First-principles data

formula	theory	remark	result
SiH₃* dissociation to SiH₂* + H* at the (111) surface of rhodium	harmonic transition-state theory on r2SCAN+rVV10//rev-vdW-DF2	the same calculation in rev-vdW-DF2 missed its lab check on barriers; a bond is so stretched that an adsorbate may be little more than its pieces; no saddle, as the path falls straight to the products; the slab's lower magnetic state isn't used; a reactant or product has no intact minimum; further bonds break past the saddle	log10 of the reverse rate constant in s⁻¹ at 300 °C, per site at unit coverages 6.4
the reaction SiF3CH3* → CH3* + SiF3* on Ni/Si-terminated NiSi(111)	harmonic transition-state theory on RPBE//rev-vdW-DF2	-	log10 of the reverse rate constant in s⁻¹ at 300 °C, per site at unit coverages -11.2; log10 of the reactive sticking coefficient at 300 °C -21.5
elementary step CH₃CH(CH₃)CH₃* → CH₃C(CH₃)CH₃* + H* at the Hf/N-terminated (100) surface of HfN	harmonic transition-state theory on RPBE//rev-vdW-DF2	the program warned about an electronic state	log10 of the reverse rate constant in s⁻¹ at 300 °C, per site at unit coverages -2.4; log10 of the reactive sticking coefficient at 300 °C -20.2
decomposition TiI* ⟶ Ti* + I* over Si/Ti-terminated Ti₅Si₃(0001)	harmonic transition-state theory on optB88-vdW//rev-vdW-DF2	the same calculation in rev-vdW-DF2 missed its lab check on barriers; the program warned about an electronic state; the saddle has no imaginary mode on a rigid slab	log10 of the reverse rate constant in s⁻¹ at 300 °C, per site at unit coverages 8.5